Simulation summary

r2SCAN+rVV10 gives Al_4/SiO2(101) (α-cristobalite, 2.4 OSiMe3 nm⁻², 2.4 OH nm⁻²) (lowest form found, unreacted with the surface) (remark: this method missed its lab check; may include a change of the surface itself; an atom lies within the surface; includes the cost of raising sunken adatoms to the surface; rests on an intact structure that is metastable against reacting with the surface) an energy gain per atom on clustering of isolated adatoms (positive if clustering is favourable) of 1.06 eV and a dissociation energy for loss of one atom as an isolated adatom of 1.82 eV.
rev-vdW-DF2 gives Ti 6-mer on clean Si(100) reconstructed p(2×2) with buckled dimers (lowest form found, unreacted with the surface) (remark: the same calculation in r2SCAN+rVV10 missed its lab check; an atom lies within the surface; the intact adatom is only metastable; a larger cell may hold a lower, longer shape; rests on an intact structure that is metastable against reacting with the surface; the flat form isn't level) an energy gain per atom on clustering of isolated adatoms (positive if clustering is favourable) of -0.10 eV and a dissociation energy for loss of one atom as an isolated adatom of -0.16 eV.